[harmonic transition-state theory on RPBE//rev-vdW-DF2] loss of one H atom from adsorbed CH3CH(CH3)OH to the Ru(0001) surface, leaving CH3C(CH3)OH* and H*, at a CH3 precoverage of 5.9 per nm², 1.02 nm² cell (remark: may be too fast, as any rise to the separated fragments isn't counted): log10 of the reactive uptake coefficient at 300 °C, excluding site blocking by the layer = -22.6